Simulation summary

Crystal & Symmetry & Case & Functional & Result \\
\hline
In3AlN4 & Cmmm & - & PBE & volumetric mass density 7.416 g/cm³; average distance from each atom to its closest neighbor 2.209 Å; unit-cell edge length a 6.465 Å; unit-cell parameter b 9.151 Å; c lattice constant 3.235 Å; ⟨d⟩ from the In site to its 6 NNs 2.328 Å \\
L12 ZrIr3 & Pm-3m & -0.5% biaxial strain in the (001) plane & PW91 & density of states within about 0.2 eV of the Fermi energy 0.702 states/eV per atom; avg. Fermi velocity v_F 5.066 10⁵ m/s \\
Co2GeSi & P21 & +1.5% uniaxial strain along [100] & r2SCAN & V/N 11.3 Å^3/atom \\
TiSSe & Imm2 & - & PBE+D3(BJ) & ΔH_f -1.12 eV atom⁻¹ \\